Simulation summary

Task: estimate the rev-vdW-DF2 result for an adsorbed layer of CH2CHCH2 on Al-terminated NiAl(100) (supercell area of 1.0 nm²) (remark: a forced packing, past saturation).
Answer: work function (7.0 per nm²) 4.68 eV and mean Bader charge per adsorbate (7.0 per nm²) -1.01 e

Q: What does r2SCAN meta-GGA give for a free-standing 1.11 nm thick (110) film of TaC in Fm-3m (7 atomic layers) (remark: this method missed its lab check on elements' work functions)?
A: The work function is 4.00 eV.